{"compound": "reaction Ta(Cp)* → Ta* + (Cp)* on Al-terminated Al3Ta(110)", "method": "harmonic transition-state theory on rev-vdW-DF2", "remark": "this method missed its lab check on barriers", "log10(k1/s⁻¹), forward step, T = 200 °C": -14.4, "log10(k1/s⁻¹), forward step, T = 300 °C": -9.6, "log10(k1/s⁻¹), forward step, T = 400 °C": -6.2, "log10 of the backward rate constant in site⁻¹ s⁻¹ at 300 °C and unit coverages": 8.1}
{"compound": "the gas-phase ion-pair formation e⁻ + SnCl3(acac) → SnCl2(acac)⁺ + Cl⁻ + e⁻", "system": "acac: acetylacetonato", "method": "r2SCAN-D4//ωB97X-D3(BJ)", "remark": "not checked against measurements", "thermodynamic energy threshold E_thr at 0 K [eV]": 6.58}
{"compound": "amorphous organosilicate dielectric (SiCOH) averaging 0.33 methyl groups per silicon atom (simulated as Si30C10O55H30)", "system": "one triplet O2 molecule", "method": "rev-vdW-DF2 on r2SCAN+rVV10 geometries", "remark": "not checked against measurements; the glass is a bond-switching model; the search can miss sites where the gas takes an electron or reacts; in some cells what the saddle joins is unconfirmed, or the top is approximate, as no saddle converged", "median permeation barrier over 5 cells (highest point on the lowest-barrier path through the glass, relative to the free gas) [eV]": 0.36, "overall diffusion barrier along the optimal minimum-energy path (MEP) through the glass, referenced to the lowest-energy site (5-cell median) [eV]": 0.57}
{"compound": "Si", "space_group": "Fd-3m", "system": "primary knock-on silicon atom, struck atom bonded to 4 Si, 20.6 eV transferred, single event, 144 atoms per cell, 0 K, initial momentum along [1 0.28 0.54], 26° off the direction to a bonded atom, Si lying 2.1 Å downrange at a lateral offset of 1.0 Å", "method": "r2SCAN molecular dynamics", "distance between the recoiling atom and its original site 36.37 fs into the recoil [Å]": 2.53, "distance between the recoiling atom and its original site 56.44 fs into the recoil [Å]": 2.85, "distance between the recoiling atom and its original site 83.03 fs into the recoil [Å]": 2.78}
{"compound": "conversion of Cl2 and GeH2(GeH3)2 to HCl and GeHCl(GeH3)2 in an aqueous medium", "system": "non-ionized species at 1 mol·L⁻¹ in pure water, solvent not modeled explicitly", "method": "DLPNO-CCSD(T)/CBS//B3LYP-D4 plus ωB97M-V/SMD solvation", "remark": "checked against only a few measurements", "free-energy change ΔG from reactants to products at 25 °C [kJ/mol]": -261.7}
{"compound": "nitrided SiO2 on the polar faces of 4H-SiC", "system": "C atom (bonded to 1 O at 1.57 Å and 3 Si at 1.92 to 2.00 Å; 2.0 Å from the defect's centre; 0.8 Å into the 4H-SiC from the interface at the C face (000-1) of 4H-SiC) at interstitial H (charge +1; 0.8 Å into the amorphous SiO2 from the interface at the C face (000-1) of 4H-SiC) in a stack", "method": "hybrid DFT (HSE06)", "remark": "one small model of the interface", "IAO atomic charge of carbon in the electronic ground state [e]": -0.57}
{"compound": "indium gallium zinc oxide (InGaZnO4)", "space_group": "P2/m", "system": "indium self-interstitial, Ga and Zn arranged in rows, +3 charge state, 6-fold oxygen-coordinated In site, bond lengths 2.17 to 2.23 Å", "method": "DFT (r2SCAN)", "remark": "such values missed their lab check, which had only other elements", "initial-state contribution to the Zn 2p XPS binding-energy shift from the pristine crystal, averaged over 2 atoms 1.2 Å from the defect centre [eV]": 2.09, "initial-state contribution to the In 3d XPS binding-energy shift from the pristine crystal, averaged over 2 atoms 3.7 Å from the defect centre [eV]": 1.28}
{"compound": "inward diffusion of O at the Pd(100) surface", "system": "1.6 O atoms/nm², from its most stable site on the surface to that up to 2.15 Å deep", "method": "rev-vdW-DF2 + harmonic transition-state theory", "lg(k/s⁻¹) at 200 °C": -2.0, "lg(k/s⁻¹) at 300 °C": 0.5, "lg(k/s⁻¹) at 400 °C": 2.3}